{"formula": "interstitial B at the coincidence interface of tetragonal MoSi2(110) with bcc Ta(110)", "case": "interfacial solute density of one atom per 1.06 nm², 3:7 surface cells in coincidence at 24.7°, tantalum layer strained by 1.4% and -3.1%", "xc": "RPBE", "remark": "the same calculation in r2SCAN missed its lab check; an idealized interface, with no sites tried inside the Ta; the conductor would break within itself first", "Rice-Wang change in work of separation per solute atom, solute on the Ta fracture surface (negative if embrittling) [eV]": -0.09}
{"formula": "Hf(NEtMe)4 adsorbed on bare wurtzite ZnO(10-10)", "case": "coverage 0.54 per nm², intact", "xc": "rev-vdW-DF2//r2SCAN+rVV10", "remark": "not checked against measurements", "adsorption energy E_ads (negative = exothermic) [eV]": -3.22}